{"formula": "bare (001) surface of monoclinic HfO2", "case": "C atom (in C5HF6O2; bonded to 3 F and C; C-F 1.34 to 1.35 Å, C-C 1.51 Å) of reacted hexafluoroacetylacetone (enol) (split into C5HF6O2 (on Hf and O) and H (on O)), coverage 0.95 per nm²", "xc": "r2SCAN+rVV10", "remark": "the surface is metastable, as it has a lower form; other products may be lower", "vertical offset Δz from the highest non-H atom of the pre-adsorption surface [angstrom]": 3.3}